Simulation summary

ZrCu2Zn (Fm-3m), (110) surface by PBE => vacuum work function 4.0 eV
PtEr (Pnma), (001) surface by r2SCAN => vacuum work function 3.3 eV
NiNaSi (P4/nmm), (001) surface, NSP calculation by r2SCAN+rVV10 => vacuum work function 2.1 eV
Th2KSi6 (P6/mmm), (0001) surface by PBE => vacuum work function 1.6 eV